First-principles data

[PBE0-D3(BJ)//ωB97X-D3(BJ)] gas-phase electron-impact dissociative ionization AlH(NH₂) + e⁻ → H⁺ + Al(NH₂) + 2e⁻ (remark: not checked against measurements): thermochemical threshold energy at 0 K = 15.43 eV
[PBE0-D3(BJ)//ωB97X-D3(BJ)] gas-phase PF₃⁺ formation via e⁻ + Ru(PF₃)₄ → Ru(PF₃)₃ + PF₃⁺ + 2e⁻ (remark: not checked against measurements; a ground state's spin is unsure): thermochemical threshold energy at 0 K = 13.11 eV
[ωB97M-V//ωB97X-D3(BJ)] gas-phase dissociative ionization e⁻ + SiEt(NMe2) → SiEt⁺ + NMe2 + 2 e⁻ (remark: not checked against measurements): thermochemical threshold energy at 0 K = 10.61 eV
[B2GP-PLYP-D3(BJ)//ωB97X-D3(BJ)] reaction AlF(OH)₂(g) + e⁻ → AlF(OH)(g) + OH⁻(g) (remark: not checked against measurements): thermochemical threshold energy at 0 K = 3.72 eV
[ωB97M-V//ωB97X-D3(BJ)] gas-phase dissociative electron attachment e⁻ + ZnEt(iPr) → Zn(iPr)⁻ + C2H5 (remark: not checked against measurements): thermochemical threshold energy at 0 K = 1.93 eV
[CCSD(T)//ωB97X-D3(BJ)] the gas-phase ion-pair formation e⁻ + MgEt(OH) → Mg(OH)⁻ + C2H5⁺ + e⁻ (remark: not checked against measurements): thermochemical threshold energy at 0 K = 9.38 eV
[ωB97M-V//ωB97X-D3(BJ)] gas-phase dissociative electron attachment e⁻ + SiMe2Cl → SiMeCl⁻ + CH3 (remark: not checked against measurements): thermochemical threshold energy at 0 K = 1.56 eV
[B2GP-PLYP-D3(BJ)//ωB97X-D3(BJ)] gas-phase reaction e + In(NH₃) → NH₃⁺ + In + 2e (remark: not checked against measurements): thermochemical threshold energy at 0 K = 10.32 eV
[ωB97M-V//ωB97X-D3(BJ)] gas-phase dissociative electron attachment e⁻ + TeHPh → TeH + Ph⁻ (remark: not checked against measurements): thermochemical threshold energy at 0 K = 1.52 eV
[ωB97M-V//ωB97X-D3(BJ)] gas-phase dissociative ionization e⁻ + Hf(CH2tBu)Cl3 → HfCl3⁺ + CH2tBu + 2 e⁻ (remark: not checked against measurements): thermochemical threshold energy at 0 K = 11.09 eV
[CCSD(T)//ωB97X-D3(BJ)] reaction ZrOI₂(g) + e⁻ → ZrOI⁻(g) + I(g) (remark: not checked against measurements; includes a large, rough spin-orbit shift): thermochemical threshold energy at 0 K = 1.87 eV
[PBE0-D3(BJ)//ωB97X-D3(BJ)] gas-phase dissociative electron attachment e⁻ + TiCl4(PMe3) → TiCl4⁻ + PMe3 (remark: not checked against measurements): thermochemical threshold energy at 0 K = -1.88 eV
[CCSD(T)//ωB97X-D3(BJ)] gas-phase dissociative ionization e⁻ + BH2Et → BH2⁺ + C2H5 + 2 e⁻ (remark: not checked against measurements): thermochemical threshold energy at 0 K = 12.54 eV
[CCSD(T)//ωB97X-D3(BJ)] gas-phase dissociative ionization e⁻ + InMe(SH) → In(SH) + CH3⁺ + 2 e⁻ (remark: not checked against measurements): thermochemical threshold energy at 0 K = 10.57 eV
[r²SCAN-D4//ωB97X-D3(BJ)] the gas-phase dissociative ionization e⁻ + Al(vinyl)Cl → AlCl + C2H3⁺ + 2 e⁻ (remark: not checked against measurements): thermochemical threshold energy at 0 K = 10.67 eV
[r²SCAN-D4//ωB97X-D3(BJ)] gas-phase dissociative ionization e⁻ + SiMe2(OiPr) → SiMe(OiPr)⁺ + CH3 + 2 e⁻ (remark: not checked against measurements): thermochemical threshold energy at 0 K = 9.73 eV
[B2GP-PLYP-D3(BJ)//ωB97X-D3(BJ)] gas-phase electron-impact dissociative ionization OsOF₃ + e⁻ → O⁺ + OsF₃ + 2e⁻ (remark: not checked against measurements): thermochemical threshold energy at 0 K = 19.23 eV
[ωB97M-V//ωB97X-D3(BJ)] gas-phase ion-pair formation e⁻ + PCl2(NEtMe) → PCl(NEtMe)⁺ + Cl⁻ + e⁻ (remark: not checked against measurements): thermochemical threshold energy at 0 K = 6.44 eV
[PBE0-D3(BJ)//ωB97X-D3(BJ)] gas-phase dissociative ionization e⁻ + SnMe3F → SnMe3 + F⁺ + 2 e⁻ (remark: not checked against measurements): thermochemical threshold energy at 0 K = 22.61 eV
[B2GP-PLYP-D3(BJ)//ωB97X-D3(BJ)] gas-phase dissociative ionization e⁻ + Mo(CO)5(CNMe) → Mo(CO)4(CNMe) + CO⁺ + 2 e⁻, CNMe: methyl isocyanide (remark: not checked against measurements): thermochemical threshold energy at 0 K = 15.77 eV
[PBE0-D3(BJ)//ωB97X-D3(BJ)] gas-phase electron-impact dissociative ionization SiCl₂ + e⁻ → Cl⁺ + SiCl + 2e⁻ (remark: not checked against measurements): thermochemical threshold energy at 0 K = 17.38 eV
[PBE0-D3(BJ)//ωB97X-D3(BJ)] gas-phase dissociative ionization e⁻ + CNMe → CH2NC + H⁺ + 2 e⁻, parent molecule: methyl isocyanide: thermochemical threshold energy at 0 K = 17.49 eV
[B2GP-PLYP-D3(BJ)//ωB97X-D3(BJ)] the gas-phase dissociative electron attachment e⁻ + InMe2(OH2) → InMe(OH2)⁻ (as loosely held pieces) + CH3 (remark: not checked against measurements): thermochemical threshold energy at 0 K = 0.86 eV
[CCSD(T)//ωB97X-D3(BJ)] gas-phase dissociative electron attachment e⁻ + GeH3(NMe2) → GeH2(NMe2)⁻ + H (remark: not checked against measurements): thermochemical threshold energy at 0 K = 1.85 eV